Computed values

Task: estimate the r2SCAN meta-GGA result for trigonal ordered HgS0.25Se0.5Te0.25 in P3m1, trigonal.
Answer: single-crystal elastic constant C44 11.29 GPa, Hill-averaged Poisson ratio 0.374, longitudinal wave speed cL in a polycrystal 2.923 km/s, polycrystalline shear wave velocity 1.310 km/s and Debye temperature ΘD from the average sound velocity 141.3 K

Q: What does DFT (PBE) give for rhombohedral GaInMg3O6 in R3m, rhombohedral?
A: The electron effective mass m* is 0.29 mₑ.

Task: estimate the PET-MAD-S 1.6 (machine-learned potential) result for tetragonal Ga2NP in P-4m2, tetragonal.
Answer: heat of formation -0.39 eV/atom

Task: estimate the DFT (PBE) result for Cu3Au-type Ni3Pt.
Answer: mean density of states in a window of roughly ±0.2 eV centred on EF 1.602 states/eV per atom, spin polarization near the Fermi level -71.04 % and largest on-site spin moment 0.772 Bohr magnetons

Task: estimate the DFT (PBEsol) result for orthorhombic NbO4Ti in Pmma, orthorhombic (uniaxial strain ε = -0.75% along [010]).
Answer: volume 17.9 Å³ per atom

Q: What does DFT (PBE) give for GaAlO3 in R32 (R32 order with 29% unlike pairs) (remark: doubtful: it includes the strain energy of another functional's geometry)?
A: The heat of formation is -2.35 eV/atom.

Task: estimate the HSE06 hybrid DFT result for tetragonal ordered PbSnSe1.5S0.5 in I4/mmm, tetragonal (at a pressure of 2 GPa).
Answer: calculated E_gap 0.00 eV

Q: What does PBE+D3(BJ) give for hexagonal MoS2Se2V in P-6m2, hexagonal (+0.8% (0001) biaxial strain)?
A: The strain perpendicular to the (0001) plane is -0.312 %.